First-principles data

Formula & System & Functional & Remark & Result \\
\hline
gaseous CoCl2(NMe3) & name: dichloro(trimethylamine)cobalt & G0W0@ωB97X-D3(BJ)//ωB97X-D3(BJ) & not checked against measurements & negative of the energy of occupied level 19 relative to vacuum, counted from the highest, degenerate levels grouped 14.2 eV; negative of the energy of occupied level 20 relative to vacuum, counted from the highest, degenerate levels grouped 14.5 eV; negative of the energy of occupied level 21 relative to vacuum, counted from the highest, degenerate levels grouped 14.8 eV; negative of the energy of occupied level 22 relative to vacuum, counted from the highest, degenerate levels grouped 15.3 eV; negative of the energy of occupied level 23 relative to vacuum, counted from the highest, degenerate levels grouped 15.3 eV; negative of the energy of occupied level 24 relative to vacuum, counted from the highest, degenerate levels grouped 17.2 eV \\
gaseous Ir(hfac)(CO)2 & name: dicarbonyl(hexafluoroacetylacetonato)iridium & G0W0@ωB97X-D3(BJ)//ωB97X-D3(BJ) & not checked against measurements & negative of the energy of occupied level 19 relative to vacuum, counted from the highest, degenerate levels grouped 17.1 eV; negative of the energy of occupied level 20 relative to vacuum, counted from the highest, degenerate levels grouped 17.2 eV; negative of the energy of occupied level 21 relative to vacuum, counted from the highest, degenerate levels grouped 17.3 eV; negative of the energy of occupied level 22 relative to vacuum, counted from the highest, degenerate levels grouped 18.2 eV; negative of the energy of occupied level 23 relative to vacuum, counted from the highest, degenerate levels grouped 18.9 eV; negative of the energy of occupied level 24 relative to vacuum, counted from the highest, degenerate levels grouped 19.0 eV \\
gaseous TiCp(NMe2) & name: (cyclopentadienyl)(dimethylamido)titanium & G0W0@ωB97X-D3(BJ)//ωB97X-D3(BJ) & not checked against measurements & negative of the energy of occupied level 19 relative to vacuum, counted from the highest, degenerate levels grouped 26.7 eV; negative of the energy of occupied level 20 relative to vacuum, counted from the highest, degenerate levels grouped 26.8 eV \\
gaseous Mo(NtBu)2Br & name: bromobis(tert-butylimido)molybdenum & G0W0@ωB97X-D3(BJ)//ωB97X-D3(BJ) & not checked against measurements & negative of the energy of occupied level 19 relative to vacuum, counted from the highest, degenerate levels grouped 23.0 eV; negative of the energy of occupied level 20 relative to vacuum, counted from the highest, degenerate levels grouped 26.8 eV \\
gaseous PdCl2(cod) & name: dichloro(1,5-cyclooctadiene)palladium & G0W0@ωB97X-D3(BJ)//ωB97X-D3(BJ) & not checked against measurements & negative of the energy of occupied level 19 relative to vacuum, counted from the highest, degenerate levels grouped 17.7 eV; negative of the energy of occupied level 20 relative to vacuum, counted from the highest, degenerate levels grouped 18.5 eV; negative of the energy of occupied level 21 relative to vacuum, counted from the highest, degenerate levels grouped 19.3 eV; negative of the energy of occupied level 22 relative to vacuum, counted from the highest, degenerate levels grouped 20.8 eV; negative of the energy of occupied level 23 relative to vacuum, counted from the highest, degenerate levels grouped 22.6 eV; negative of the energy of occupied level 24 relative to vacuum, counted from the highest, degenerate levels grouped 22.7 eV \\
gaseous MoCp(CO)3 & name: tricarbonyl(cyclopentadienyl)molybdenum & G0W0@ωB97X-D3(BJ)//ωB97X-D3(BJ) & not checked against measurements & negative of the energy of occupied level 19 relative to vacuum, counted from the highest, degenerate levels grouped 18.6 eV; negative of the energy of occupied level 20 relative to vacuum, counted from the highest, degenerate levels grouped 23.1 eV; negative of the energy of occupied level 21 relative to vacuum, counted from the highest, degenerate levels grouped 27.5 eV; negative of the energy of occupied level 22 relative to vacuum, counted from the highest, degenerate levels grouped 33.9 eV \\
gaseous Mo(C2H4)(CO)4 & name: tetracarbonyl(ethylene)molybdenum & G0W0@ωB97X-D3(BJ)//ωB97X-D3(BJ) & not checked against measurements & negative of the energy of occupied level 19 relative to vacuum, counted from the highest, degenerate levels grouped 34.4 eV \\
gaseous Ti(NMe2)3(SMe) & name: tris(dimethylamido)(methanethiolato)titanium & G0W0@ωB97X-D3(BJ)//ωB97X-D3(BJ) & not checked against measurements & negative of the energy of occupied level 19 relative to vacuum, counted from the highest, degenerate levels grouped 23.2 eV; negative of the energy of occupied level 20 relative to vacuum, counted from the highest, degenerate levels grouped 27.1 eV \\
gaseous RuI2(CO) & name: carbonyldiiodoruthenium & G0W0@ωB97X-D3(BJ)//ωB97X-D3(BJ) & not checked against measurements & negative of the energy of occupied level 19 relative to vacuum, counted from the highest, degenerate levels grouped 35.5 eV \\
gaseous Ru(dmpd) & name: (2,4-dimethylpentadienyl)ruthenium & G0W0@ωB97X-D3(BJ)//ωB97X-D3(BJ) & not checked against measurements & negative of the energy of occupied level 19 relative to vacuum, counted from the highest, degenerate levels grouped 16.9 eV; negative of the energy of occupied level 20 relative to vacuum, counted from the highest, degenerate levels grouped 18.5 eV; negative of the energy of occupied level 21 relative to vacuum, counted from the highest, degenerate levels grouped 21.6 eV; negative of the energy of occupied level 22 relative to vacuum, counted from the highest, degenerate levels grouped 22.3 eV; negative of the energy of occupied level 23 relative to vacuum, counted from the highest, degenerate levels grouped 24.4 eV; negative of the energy of occupied level 24 relative to vacuum, counted from the highest, degenerate levels grouped 25.7 eV \\
gaseous Ni(OAc)2 & name: bis(acetato)nickel & G0W0@ωB97X-D3(BJ)//ωB97X-D3(BJ) & not checked against measurements; a ground state's spin is unsure & negative of the energy of occupied level 19 relative to vacuum, counted from the highest, degenerate levels grouped 14.6 eV; negative of the energy of occupied level 20 relative to vacuum, counted from the highest, degenerate levels grouped 14.6 eV; negative of the energy of occupied level 21 relative to vacuum, counted from the highest, degenerate levels grouped 14.6 eV; negative of the energy of occupied level 22 relative to vacuum, counted from the highest, degenerate levels grouped 16.2 eV; negative of the energy of occupied level 23 relative to vacuum, counted from the highest, degenerate levels grouped 16.4 eV; negative of the energy of occupied level 24 relative to vacuum, counted from the highest, degenerate levels grouped 16.5 eV \\
gaseous RhBr4 & name: rhodium tetrabromide & G0W0@ωB97X-D3(BJ)//ωB97X-D3(BJ) & not checked against measurements & negative of the energy of occupied level 19 relative to vacuum, counted from the highest, degenerate levels grouped 14.0 eV; negative of the energy of occupied level 20 relative to vacuum, counted from the highest, degenerate levels grouped 24.1 eV; negative of the energy of occupied level 21 relative to vacuum, counted from the highest, degenerate levels grouped 24.4 eV; negative of the energy of occupied level 22 relative to vacuum, counted from the highest, degenerate levels grouped 24.7 eV \\
gaseous InCl(OtBu) & name: (tert-butoxo)chloroindium & G0W0@ωB97X-D3(BJ)//ωB97X-D3(BJ) & not checked against measurements & negative of the energy of occupied level 19 relative to vacuum, counted from the highest, degenerate levels grouped 25.2 eV; negative of the energy of occupied level 20 relative to vacuum, counted from the highest, degenerate levels grouped 25.3 eV; negative of the energy of occupied level 21 relative to vacuum, counted from the highest, degenerate levels grouped 25.3 eV; negative of the energy of occupied level 22 relative to vacuum, counted from the highest, degenerate levels grouped 30.0 eV \\
gaseous MoCl5(hmds) & name: (bis(trimethylsilyl)amido)pentachloromolybdenum & G0W0@ωB97X-D3(BJ)//ωB97X-D3(BJ) & not checked against measurements & negative of the energy of occupied level 19 relative to vacuum, counted from the highest, degenerate levels grouped 15.7 eV; negative of the energy of occupied level 20 relative to vacuum, counted from the highest, degenerate levels grouped 16.3 eV; negative of the energy of occupied level 21 relative to vacuum, counted from the highest, degenerate levels grouped 16.9 eV; negative of the energy of occupied level 22 relative to vacuum, counted from the highest, degenerate levels grouped 22.5 eV; negative of the energy of occupied level 23 relative to vacuum, counted from the highest, degenerate levels grouped 22.8 eV; negative of the energy of occupied level 24 relative to vacuum, counted from the highest, degenerate levels grouped 23.5 eV \\
gaseous Mn(MeCp)(CO) & name: carbonyl(methylcyclopentadienyl)manganese & G0W0@ωB97X-D3(BJ)//ωB97X-D3(BJ) & not checked against measurements & negative of the energy of occupied level 19 relative to vacuum, counted from the highest, degenerate levels grouped 14.8 eV; negative of the energy of occupied level 20 relative to vacuum, counted from the highest, degenerate levels grouped 15.0 eV; negative of the energy of occupied level 21 relative to vacuum, counted from the highest, degenerate levels grouped 15.0 eV; negative of the energy of occupied level 22 relative to vacuum, counted from the highest, degenerate levels grouped 16.8 eV; negative of the energy of occupied level 23 relative to vacuum, counted from the highest, degenerate levels grouped 17.7 eV; negative of the energy of occupied level 24 relative to vacuum, counted from the highest, degenerate levels grouped 18.1 eV \\
gaseous HfCl3(NEtMe) & name: trichloro(ethylmethylamido)hafnium & G0W0@ωB97X-D3(BJ)//ωB97X-D3(BJ) & not checked against measurements & negative of the energy of occupied level 19 relative to vacuum, counted from the highest, degenerate levels grouped 24.5 eV; negative of the energy of occupied level 20 relative to vacuum, counted from the highest, degenerate levels grouped 28.0 eV \\
gaseous Ta(allyl)Cl4 & name: (allyl)tetrachlorotantalum & G0W0@ωB97X-D3(BJ)//ωB97X-D3(BJ) & not checked against measurements & negative of the energy of occupied level 19 relative to vacuum, counted from the highest, degenerate levels grouped 25.2 eV; negative of the energy of occupied level 20 relative to vacuum, counted from the highest, degenerate levels grouped 26.1 eV \\
gaseous Hf(OMe)3(OSiMe3) & name: trimethoxo(trimethylsiloxo)hafnium & G0W0@ωB97X-D3(BJ)//ωB97X-D3(BJ) & not checked against measurements & negative of the energy of occupied level 19 relative to vacuum, counted from the highest, degenerate levels grouped 30.0 eV \\
gaseous La(iPrCp)2 & name: bis(isopropylcyclopentadienyl)lanthanum & G0W0@ωB97X-D3(BJ)//ωB97X-D3(BJ) & not checked against measurements & negative of the energy of occupied level 19 relative to vacuum, counted from the highest, degenerate levels grouped 21.8 eV; negative of the energy of occupied level 20 relative to vacuum, counted from the highest, degenerate levels grouped 23.3 eV; negative of the energy of occupied level 21 relative to vacuum, counted from the highest, degenerate levels grouped 24.0 eV; negative of the energy of occupied level 22 relative to vacuum, counted from the highest, degenerate levels grouped 24.3 eV; negative of the energy of occupied level 23 relative to vacuum, counted from the highest, degenerate levels grouped 24.8 eV; negative of the energy of occupied level 24 relative to vacuum, counted from the highest, degenerate levels grouped 24.9 eV \\
gaseous Si(nPr)(OMe)2 & name: dimethoxo(propyl)silicon & G0W0@ωB97X-D3(BJ)//ωB97X-D3(BJ) & not checked against measurements & negative of the energy of occupied level 19 relative to vacuum, counted from the highest, degenerate levels grouped 19.6 eV; negative of the energy of occupied level 20 relative to vacuum, counted from the highest, degenerate levels grouped 22.2 eV; negative of the energy of occupied level 21 relative to vacuum, counted from the highest, degenerate levels grouped 22.7 eV; negative of the energy of occupied level 22 relative to vacuum, counted from the highest, degenerate levels grouped 24.8 eV; negative of the energy of occupied level 23 relative to vacuum, counted from the highest, degenerate levels grouped 30.9 eV; negative of the energy of occupied level 24 relative to vacuum, counted from the highest, degenerate levels grouped 31.4 eV \\
gaseous Ta(CH2Ph)Cl4 & name: (benzyl)tetrachlorotantalum & G0W0@ωB97X-D3(BJ)//ωB97X-D3(BJ) & not checked against measurements & negative of the energy of occupied level 19 relative to vacuum, counted from the highest, degenerate levels grouped 15.0 eV; negative of the energy of occupied level 20 relative to vacuum, counted from the highest, degenerate levels grouped 16.1 eV; negative of the energy of occupied level 21 relative to vacuum, counted from the highest, degenerate levels grouped 17.5 eV; negative of the energy of occupied level 22 relative to vacuum, counted from the highest, degenerate levels grouped 19.5 eV; negative of the energy of occupied level 23 relative to vacuum, counted from the highest, degenerate levels grouped 20.2 eV; negative of the energy of occupied level 24 relative to vacuum, counted from the highest, degenerate levels grouped 22.0 eV \\
gaseous Zr(OMe)4(SMe2) & name: (dimethyl sulfide)tetramethoxozirconium & G0W0@ωB97X-D3(BJ)//ωB97X-D3(BJ) & not checked against measurements & negative of the energy of occupied level 19 relative to vacuum, counted from the highest, degenerate levels grouped 23.1 eV; negative of the energy of occupied level 20 relative to vacuum, counted from the highest, degenerate levels grouped 25.3 eV; negative of the energy of occupied level 21 relative to vacuum, counted from the highest, degenerate levels grouped 29.3 eV; negative of the energy of occupied level 22 relative to vacuum, counted from the highest, degenerate levels grouped 36.7 eV \\
gaseous Cu(nacnac)(C2H4) & name: (N,N'-dimethyl-2,4-pentanediiminato)(ethylene)copper & G0W0@ωB97X-D3(BJ)//ωB97X-D3(BJ) & not checked against measurements & negative of the energy of occupied level 19 relative to vacuum, counted from the highest, degenerate levels grouped 14.9 eV; negative of the energy of occupied level 20 relative to vacuum, counted from the highest, degenerate levels grouped 15.0 eV; negative of the energy of occupied level 21 relative to vacuum, counted from the highest, degenerate levels grouped 15.5 eV; negative of the energy of occupied level 22 relative to vacuum, counted from the highest, degenerate levels grouped 15.9 eV; negative of the energy of occupied level 23 relative to vacuum, counted from the highest, degenerate levels grouped 16.2 eV; negative of the energy of occupied level 24 relative to vacuum, counted from the highest, degenerate levels grouped 16.7 eV \\
gaseous Ir(hfac) & name: (hexafluoroacetylacetonato)iridium & G0W0@ωB97X-D3(BJ)//ωB97X-D3(BJ) & not checked against measurements & negative of the energy of occupied level 19 relative to vacuum, counted from the highest, degenerate levels grouped 21.3 eV; negative of the energy of occupied level 20 relative to vacuum, counted from the highest, degenerate levels grouped 22.4 eV; negative of the energy of occupied level 21 relative to vacuum, counted from the highest, degenerate levels grouped 24.0 eV; negative of the energy of occupied level 22 relative to vacuum, counted from the highest, degenerate levels grouped 24.9 eV; negative of the energy of occupied level 23 relative to vacuum, counted from the highest, degenerate levels grouped 25.9 eV; negative of the energy of occupied level 24 relative to vacuum, counted from the highest, degenerate levels grouped 33.4 eV \\
gaseous Rh(MeCp)(cod) & name: (1,5-cyclooctadiene)(methylcyclopentadienyl)rhodium & G0W0@ωB97X-D3(BJ)//ωB97X-D3(BJ) & not checked against measurements & negative of the energy of occupied level 19 relative to vacuum, counted from the highest, degenerate levels grouped 16.2 eV; negative of the energy of occupied level 20 relative to vacuum, counted from the highest, degenerate levels grouped 16.7 eV; negative of the energy of occupied level 21 relative to vacuum, counted from the highest, degenerate levels grouped 17.5 eV; negative of the energy of occupied level 22 relative to vacuum, counted from the highest, degenerate levels grouped 17.8 eV; negative of the energy of occupied level 23 relative to vacuum, counted from the highest, degenerate levels grouped 19.1 eV; negative of the energy of occupied level 24 relative to vacuum, counted from the highest, degenerate levels grouped 21.1 eV \\